RPBE gives MnO4S (Cmcm, No. 63) (remark: in its own antiferromagnetic order) a magnetic moment per atom of 0.0 μB/atom. PBE0 predicts that rocksalt EuS (Fm-3m, No. 225) has a magnetic moment per atom of 3.5 μB/atom. Experimentally, it has a saturation moment per atom of 3.44 μB (NaCl type, 0 K).